First-principles data

At the r2SCAN+D3(BJ) level, rhombohedral Na₂InRhCl₆ in #146 shows an average electron effective mass of 0.80 m₀.

At the r²SCAN level, tetragonal WFe₂Ni in #139 shows a mean atomic volume of 12.1 A^3/atom.